Calculated properties

With LAK on r2SCAN geometries, we obtain for an O atom (bonded to 4 In; 3.58 Å from the defect) at interstitial H (charge +1; as a hydroxyl; nearest metals In at 2.5 Å, In at 2.6 Å, Zn at 2.7 Å, In at 2.8 Å and Zn at 2.9 Å) in a-In-Zn-O (cation ratio In:Zn = 2:1) (remark: such values missed their lab check; a learned potential made the glass) an electric quadrupole coupling constant C_Q of the O-17 nucleus of 2.16 MHz.
Calculations on an O atom (bonded to 2 In and 2 Ga; 3.98 Å from the defect) at interstitial H (charge -1; as H on metal; nearest metals Ga at 1.7 Å, In at 2.1 Å, In at 2.1 Å, In at 2.9 Å and Ga at 3.2 Å) in amorphous In-Ga-Zn oxide (In:Ga:Zn = 3:2:1) with HSE06 on r2SCAN geometries (remark: such values missed their lab check; a learned potential made the glass; usually not the lowest form at this charge) yield an electric quadrupole coupling constant C_Q of the O-17 nucleus of -3.33 MHz.
With r2SCAN meta-GGA, we obtain for an O atom (bonded to 3 Ga; 3.09 Å from the defect) at an O vacancy with two H 4.0 and 5.8 Å away (charge +2; as one H on metal and a hydroxyl; the missing O was bonded to 3 Ga; the metals nearest to the vacant site are Ga at 2.1 Å, Ga at 2.2 Å, Ga at 2.6 Å, Ga at 2.8 Å and Ga at 3.0 Å) in amorphous In-Ga oxide (In:Ga = 1:5) (remark: such values missed their lab check; a learned potential made the glass; includes a lasting rearrangement of the glass) an electric quadrupole coupling constant C_Q of the O-17 nucleus of 5.11 MHz and an EFG tensor asymmetry of 0.87.
Calculations on an O atom (bonded to 3 In at 2.07 to 2.15 Å) in amorphous multicomponent oxide with In, Ga and Zn cations in a mole ratio of 3:1:1 (quenched structure 6, no defects) with HSE06 on r2SCAN geometries (remark: such values missed their lab check; a learned potential made the glass) yield an electric quadrupole coupling constant C_Q of the O-17 nucleus of 5.75 MHz.
Calculations on an O atom (bonded to 3 In at 2.07 to 2.08 Å) in amorphous multicomponent oxide with In, Ga and Zn cations in a mole ratio of 5:1:6 (quenched structure 5, no defects) with HSE06 on r2SCAN geometries (remark: such values missed their lab check; a learned potential made the glass) yield an electric quadrupole coupling constant C_Q of the O-17 nucleus of 5.10 MHz.
Calculations on an O atom (bonded to 3 In and 1 Ga; 3.65 Å from the defect) at interstitial H (charge -1; as a hydroxyl; nearest metals Ga at 2.3 Å, Ga at 2.3 Å, Ga at 2.7 Å, In at 2.8 Å and In at 2.9 Å) in amorphous multicomponent oxide with In, Ga and Zn cations in a mole ratio of 2:3:1 with HSE06 on r2SCAN geometries (remark: such values missed their lab check; a learned potential made the glass; metals trap two of the electrons, and in HSE06 such forms are almost never as stable as charge +1) yield an electric quadrupole coupling constant C_Q of the O-17 nucleus of 2.48 MHz.
Calculations on an O atom (bonded to 3 Ga; 3.95 Å from the defect) at an O vacancy (charge +2; the missing O was bonded to 2 In and 1 Ga; nearest metals In at 1.6 Å, Ga at 2.6 Å, In at 2.6 Å, Ga at 3.1 Å and Ga at 3.6 Å) in a-In-Ga-O (cation ratio In:Ga = 1:2) with LAK on r2SCAN geometries (remark: such values missed their lab check; a learned potential made the glass; includes a lasting rearrangement of the glass) yield an electric quadrupole coupling constant C_Q of the O-17 nucleus of 5.09 MHz.
Calculations on an O atom (bonded to 3 Zn; to 4 Zn without the defect; 2.67 Å from the defect) at an O vacancy holding one H (charge +1; as H on metal; the missing O was bonded to 4 Zn; nearest metals Zn at 1.9 Å, Zn at 2.0 Å, Zn at 2.0 Å, Zn at 2.4 Å and Zn at 3.1 Å) in a-Ga-Zn-O (cation ratio Ga:Zn = 1:5) with r2SCAN meta-GGA (remark: such values missed their lab check; a learned potential made the glass) yield an electric quadrupole coupling constant C_Q of the O-17 nucleus of 2.87 MHz and an EFG tensor asymmetry of 0.53.
Calculations on an O atom (bonded to 4 In; 2.76 Å from the defect) at an O vacancy (charge 0; the missing O was bonded to 3 In; nearest metals In at 1.5 Å, In at 2.3 Å, In at 2.8 Å, In at 3.8 Å and In at 3.9 Å) in amorphous multicomponent oxide with In, Ga and Zn cations in a mole ratio of 4:1:1 with LAK on r2SCAN geometries (remark: such values missed their lab check; a learned potential made the glass; includes a lasting rearrangement of the glass; the sign means little, as η is near 1) yield an electric quadrupole coupling constant C_Q of the O-17 nucleus of -1.97 MHz.
With LAK on r2SCAN geometries, we obtain for an O atom (bonded to 1 In, 1 Ga and 2 Zn; to 1 In, 1 Ga and 1 Zn without the defect; 2.89 Å from the defect) at an O vacancy with one H 2.1 Å away (charge -1; as H on metal; the missing O was bonded to 1 Ga and 2 Zn; the metals nearest to the vacant site are Zn at 1.4 Å, Ga at 1.6 Å, Zn at 2.8 Å, Zn at 3.4 Å and Zn at 3.6 Å) in InGaZnO4 in the amorphous state (remark: such values missed their lab check; a learned potential made the glass; metals trap two of the electrons, and in HSE06 such forms are almost never as stable as charge +1) an electric quadrupole coupling constant C_Q of the O-17 nucleus of 3.60 MHz.
With r2SCAN meta-GGA, we obtain for an O atom (bonded to 2 Ga and 1 Zn; 3.48 Å from the defect) at interstitial H (charge -1; as a hydroxyl; nearest metals Zn at 2.4 Å, Zn at 2.5 Å, Ga at 2.6 Å, Ga at 2.7 Å and Zn at 2.7 Å) in a-Ga-Zn-O (cation ratio Ga:Zn = 1:1) (remark: such values missed their lab check; a learned potential made the glass; metals trap two of the electrons; includes a lasting rearrangement of the glass) an electric quadrupole coupling constant C_Q of the O-17 nucleus of 5.58 MHz and an EFG tensor asymmetry of 0.10.
With r2SCAN meta-GGA, we obtain for an O atom (of a hydroxyl; neighbours Zn at 1.92 Å (which has 4 O), Zn at 2.13 Å (4 O); H at 0.967 Å; 0.97 Å from the defect) at interstitial H (charge -1; as a hydroxyl; nearest metals Zn at 2.5 Å, Zn at 2.6 Å, Zn at 2.7 Å, Zn at 2.7 Å and In at 2.9 Å) in a-In-Zn-O (cation ratio In:Zn = 1:3) (remark: such values missed their lab check; a learned potential made the glass; it may ionize in a larger cell; metals trap two of the electrons, and in HSE06 such forms are almost never as stable as charge +1; includes a lasting rearrangement of the glass) an electric quadrupole coupling constant C_Q of the O-17 nucleus of -6.43 MHz and an EFG tensor asymmetry of 0.83.
With HSE06 on r2SCAN geometries, we obtain for an O atom (bonded to 1 In, 1 Ga and 2 Zn; 2.72 Å from the defect) at an O vacancy with one H 2.5 Å away (charge +1; as H on metal; the missing O was bonded to 3 Ga; the metals nearest to the vacant site are Ga at 1.8 Å, Ga at 2.2 Å, Ga at 2.3 Å, Zn at 2.8 Å and Ga at 3.1 Å) in amorphous multicomponent oxide with In, Ga and Zn cations in a mole ratio of 1:4:1 (remark: such values missed their lab check; a learned potential made the glass) an electric quadrupole coupling constant C_Q of the O-17 nucleus of -3.00 MHz.
Calculations on an O atom (bonded to 3 Ga; 3.30 Å from the defect) (the lower in coupling of 2 such) at interstitial H (charge -1; as H on metal; nearest metals Ga at 1.6 Å, Ga at 2.8 Å, Ga at 2.9 Å, Ga at 3.0 Å and Ga at 3.2 Å) in amorphous Ga2O3 with HSE06 on r2SCAN geometries (remark: such values missed their lab check; a learned potential made the glass; usually not the lowest form at this charge) yield an electric quadrupole coupling constant C_Q of the O-17 nucleus of 5.53 MHz.
Calculations on an O atom (bonded to 3 In; 4.00 Å from the defect) at interstitial H (charge +1; as a hydroxyl; nearest metals Ga at 2.4 Å, In at 2.6 Å, In at 2.7 Å, In at 2.8 Å and In at 3.1 Å) in a-In-Ga-O (cation ratio In:Ga = 3:1) with LAK on r2SCAN geometries (remark: such values missed their lab check; a learned potential made the glass) yield an electric quadrupole coupling constant C_Q of the O-17 nucleus of 6.28 MHz.
With HSE06 on r2SCAN geometries, we obtain for an O atom (bonded to 2 In and 1 Ga at 1.80 to 2.24 Å) in a-In-Ga-O (cation ratio In:Ga = 1:1) (quenched structure 7, no defects) (remark: such values missed their lab check; a learned potential made the glass) an electric quadrupole coupling constant C_Q of the O-17 nucleus of 4.96 MHz.
With r2SCAN meta-GGA, we obtain for an O atom (bonded to 2 In and 2 Zn at 1.94 to 2.28 Å) in amorphous multicomponent oxide with In, Ga and Zn cations in a mole ratio of 2:1:3 (quenched structure 4, no defects) (remark: such values missed their lab check; a learned potential made the glass) an electric quadrupole coupling constant C_Q of the O-17 nucleus of 2.30 MHz and an EFG tensor asymmetry of 0.54.
Calculations on an O atom (bonded to 2 Ga and 1 Zn; 3.64 Å from the defect) at an O vacancy (charge 0; the missing O was bonded to 4 Zn; nearest metals Zn at 1.4 Å, Zn at 1.4 Å, Zn at 1.7 Å, Zn at 3.1 Å and Zn at 3.4 Å) in a-Ga-Zn-O (cation ratio Ga:Zn = 1:2) with r2SCAN meta-GGA (remark: such values missed their lab check; a learned potential made the glass; the sign means little, as η is near 1) yield an electric quadrupole coupling constant C_Q of the O-17 nucleus of -4.43 MHz and an EFG tensor asymmetry of 0.95.
With r2SCAN meta-GGA, we obtain for an O atom (bonded to 1 In and 2 Zn; 3.57 Å from the defect) at an O vacancy with one H 2.8 Å away (charge -1; as H on metal; the missing O was bonded to 1 In, 1 Ga and 2 Zn; the metals nearest to the vacant site are Ga at 1.5 Å, In at 1.8 Å, Zn at 2.7 Å, Zn at 2.9 Å and Zn at 3.0 Å) in amorphous multicomponent oxide with In, Ga and Zn cations in a mole ratio of 3:1:2 (remark: such values missed their lab check; a learned potential made the glass; it may ionize in a larger cell; metals trap two of the electrons, and in HSE06 such forms are almost never as stable as charge +1) an electric quadrupole coupling constant C_Q of the O-17 nucleus of 4.05 MHz and an EFG tensor asymmetry of 0.05.
Calculations on an O atom (bonded to 1 Ga and 3 Zn at 1.81 to 2.17 Å) in amorphous multicomponent oxide with In, Ga and Zn cations in a mole ratio of 1:3:2 (quenched structure 8, no defects) with r2SCAN meta-GGA (remark: such values missed their lab check; a learned potential made the glass) yield an electric quadrupole coupling constant C_Q of the O-17 nucleus of 3.67 MHz and an EFG tensor asymmetry of 0.76.
With HSE06 on r2SCAN geometries, we obtain for an O atom (bonded to 3 Ga and 1 Zn; 3.73 Å from the defect) at interstitial H (charge +1; as a hydroxyl; nearest metals Ga at 2.3 Å, Ga at 2.5 Å, Zn at 2.6 Å, Ga at 2.6 Å and Zn at 3.1 Å) in amorphous Ga-Zn oxide (Ga:Zn = 5:1) (remark: such values missed their lab check; a learned potential made the glass) an electric quadrupole coupling constant C_Q of the O-17 nucleus of 2.45 MHz.
With LAK on r2SCAN geometries, we obtain for an O atom (bonded to 4 In; 1.74 Å from the defect) at interstitial H (charge +1; as a hydroxyl; nearest metals In at 2.6 Å, In at 2.6 Å, In at 2.6 Å, In at 2.7 Å and In at 2.8 Å) in In2O3 in the amorphous state (remark: such values missed their lab check; a learned potential made the glass) an electric quadrupole coupling constant C_Q of the O-17 nucleus of 2.24 MHz.
Calculations on an O atom (bonded to 3 Ga; 3.41 Å from the defect) at interstitial H (charge -1; as a hydroxyl; nearest metals Ga at 2.4 Å, Zn at 2.5 Å, Ga at 2.7 Å, Zn at 2.8 Å and Ga at 2.9 Å) in a-Ga-Zn-O (cation ratio Ga:Zn = 2:1) with HSE06 on r2SCAN geometries (remark: such values missed their lab check; a learned potential made the glass; metals trap two of the electrons; includes a lasting rearrangement of the glass) yield an electric quadrupole coupling constant C_Q of the O-17 nucleus of 5.42 MHz.
Calculations on an O atom (bonded to 2 In and 1 Zn; to 2 In and 2 Zn without the defect; 3.18 Å from the defect) at an O vacancy (charge +2; the missing O was bonded to 1 In, 1 Ga and 2 Zn; nearest metals Zn at 2.6 Å, In at 2.6 Å, Ga at 2.7 Å, Zn at 2.8 Å and Ga at 3.2 Å) in amorphous multicomponent oxide with In, Ga and Zn cations in a mole ratio of 1:1:4 with r2SCAN meta-GGA (remark: such values missed their lab check; a learned potential made the glass; the sign means little, as η is near 1) yield an electric quadrupole coupling constant C_Q of the O-17 nucleus of 4.16 MHz and an EFG tensor asymmetry of 0.96.
Calculations on an O atom (neighbours Zn at 1.83 Å (which has 3 O), Zn at 2.07 Å (4 O), Zn at 2.08 Å (4 O), Zn at 2.09 Å (4 O); 2.38 Å from the defect) at an O vacancy (charge +2; the missing O was bonded to 1 In and 3 Zn; nearest metals Zn at 2.1 Å, Zn at 2.3 Å, In at 2.6 Å, Zn at 2.9 Å and Zn at 2.9 Å) in amorphous In-Zn oxide (In:Zn = 1:2) with HSE06 on r2SCAN geometries (remark: such values missed their lab check; a learned potential made the glass) yield an electric quadrupole coupling constant C_Q of the O-17 nucleus of 4.25 MHz and an EFG tensor asymmetry of 0.29.
Calculations on an O atom (bonded to 1 In and 3 Zn; 2.92 Å from the defect) at interstitial H (charge -1; as H on metal; nearest metals Zn at 1.7 Å, Zn at 1.8 Å, Zn at 2.8 Å, Zn at 3.1 Å and In at 3.5 Å) in amorphous In-Zn oxide (In:Zn = 1:1) with HSE06 on r2SCAN geometries (remark: such values missed their lab check; a learned potential made the glass; usually not the lowest form at this charge; the sign means little, as η is near 1) yield an electric quadrupole coupling constant C_Q of the O-17 nucleus of -2.83 MHz.
Calculations on an O atom (bonded to 2 In and 1 Ga; 2.92 Å from the defect) at an O vacancy holding one H (charge +1; as H on metal; the missing O was bonded to 2 In and 2 Ga; nearest metals Ga at 1.8 Å, Ga at 2.6 Å, In at 2.7 Å, Ga at 3.5 Å and Ga at 3.5 Å) in amorphous In-Ga oxide (In:Ga = 2:1) with HSE06 on r2SCAN geometries (remark: such values missed their lab check; a learned potential made the glass; includes a lasting rearrangement of the glass) yield an electric quadrupole coupling constant C_Q of the O-17 nucleus of 5.74 MHz.
With r2SCAN meta-GGA, we obtain for an O atom (bonded to 1 In and 3 Zn; 3.71 Å from the defect) at an O vacancy holding two H (charge +2; as one H on metal and a hydroxyl; the missing O was bonded to 4 Zn; nearest metals Zn at 1.9 Å, Zn at 2.0 Å, Zn at 2.2 Å, Zn at 2.4 Å and Zn at 2.7 Å) in a-In-Zn-O (cation ratio In:Zn = 1:5) (remark: such values missed their lab check; a learned potential made the glass) an electric quadrupole coupling constant C_Q of the O-17 nucleus of 2.59 MHz and an EFG tensor asymmetry of 0.65.